pyrochlore In$_{2}$Si$_{2}$O$_{7}$, Pt$_{\mathrm{In}}$ defect, substitution level 1/8 by DFT (LDA) (remark: doubtful: it includes the strain energy of another functional's geometry) => ΔE$_{sub}$ 4.49 eV
(11$\bar{2}$0) NiSrTeO$_{6}$ surface (No. 149), 10.0 Å thin film by SevenNet-0 (machine-learned potential) => surface energy γ 0.83 J/m²
GaInSe$_{2}$ (No. 156), atomically thin sheet, thickness 1 layer by vdW-DF-cx (remark: doubtful) => ionisation energy 5.92 eV
(101) Ga$_{2}$V$_{6}$C surface (No. 139), 17.6 Å thin film by r2SCAN+SOC => mean density of states in a window of roughly ±0.2 eV centred on E$_{F}$ 0.771 states/eV per atom
(110) NiTiSb surface (No. 216), 8.3 Å thin film by vdW-DF-C09 (remark: doubtful: it includes the strain energy of another functional's geometry) => surface energy γ 1.48 J/m²
(110) Zn$_{4}$CuHf$_{5}$ surface (No. 123), 9.2 Å thin film by DFT (LDA) => mean density of states in a window of roughly ±0.2 eV centred on E$_{F}$ 1.052 states/eV per atom
NbGe$_{2}$ (No. 153), Zn$_{\mathrm{Ge}}$ defect, substitution level 1/18 by DFT-r2SCAN => ΔE$_{sub}$ 0.16 eV
MgTaRuCo (F-43m) by DFT-r2SCAN => mean density of states in a window of roughly ±0.4 eV centred on E$_{F}$ 0.236 states/eV per atom
As$_{2}$Se$_{3}$ (No. 12), Mn$_{\mathrm{As}}$ defect (6-fold site), substitution level 1/12 by DFT-r2SCAN (remark: doubtful: it includes the strain energy of another functional's geometry) => ΔE$_{sub}$ -1.52 eV
ZnCdMgS$_{3}$ (No. 8) by DFT-HSE06 => calculated largest gap near E$_{F}$ 3.125 eV, calculated E$_{gap}$ (HOMO-LUMO) 3.125 eV
Zr$_{3}$Hf$_{5}$C$_{8}$ (No. 156), Ta$_{\mathrm{Zr}}$ defect (site 2 of 3), substitution level 1/9 by DFT-PBEsol => ΔE$_{sub}$ 0.44 eV
Zn$_{3}$AgBa$_{2}$Sb$_{4}$ (No. 21), Sn$_{\mathrm{Sb}}$ defect (site 1 of 3), substitution level 1/12 by v2-sregTM => mean density of states in a window of roughly ±0.4 eV centred on E$_{F}$ 0.243 states/eV per atom
orthorhombic perovskite GaYO$_{3}$, Cd$_{\mathrm{Ga}}$ defect, substitution level 1/8 by N12 => net spin magnetization integrated over the cell 1 μB, largest atomic spin magnetic moment 0.182 μB
Sc2IrPt (P4/mmm), (110) surface, 9.1 Å film by DFT-r2SCAN => average nearest-neighbor distance ⟨d$_{NN}$⟩ 2.727 angstrom, vertical distance between the film's topmost and bottommost nuclei 6.950 angstrom, minimum atomic pair distance r$_{min}$ 2.636 angstrom
(100) NbRuO$_{4}$ surface (No. 113), 7.2 Å thin film by DFT-PBEsol => surface energy γ 1.56 J/m²
CuAgB2C8N8 (F-43m) by SCAN+rVV10 (remark: doubtful: the cell and its end members may not have kept one structure) => energy relative to the composition-weighted average of CuBC$_{4}$N$_{4}$ and AgBC$_{4}$N$_{4}$ in their P$\bar{4}$3m forms 23.90 meV atom⁻¹
Al$_{2}$CuMo$_{4}$Nb (No. 6) by HSE12+SOC => calculated E$_{gap}$ 0.00 eV
6R-TaS$_{2}$ (No. 160), Ca$_{\mathrm{Ta}}$ defect (site 2 of 2), substitution level 1/8 by rev-vdW-DF2 (remark: doubtful: it includes the strain energy of another functional's geometry) => ΔE$_{sub}$ 1.25 eV
Mo$_{6}$CaS$_{8}$ (No. 148), P$_{\mathrm{S}}$ defect (next to 1 Ca and 3 Mo), substitution level 1/16 by DFT-PBEsol => mean density of states in a window of roughly ±0.4 eV centred on E$_{F}$ 0.545 states/eV per atom
Nb2RhAl3 (P63/mmc) by MS-B86bl => volume 15.5 Å^3/atom
(101) SnGaPt$_{4}$ surface (No. 123), 3.4 Å thin film by MACE-MPA-0 (machine-learned potential) => surface energy γ 1.18 J/m²
(10$\bar{1}$0) PdPt$_{2}$La$_{3}$Mg$_{3}$ surface (No. 189), 13.2 Å thin film by DFT-r2SCAN => mean density of states in a window of roughly ±0.2 eV centred on E$_{F}$ 0.782 states/eV per atom
SnGeBi2Se5 (Cm), (010) surface, 11.6 Å film by SCAN+rVV10 (remark: doubtful: it includes the strain energy of another functional's geometry) => surface energy γ 0.26 J/m²
(001) In$_{6}$Ir$_{4}$Ba surface (No. 121), 9.9 Å thin film by DFT-HSE06 (remark: doubtful: it includes the strain energy of another functional's geometry) => surface energy γ 1.25 J/m²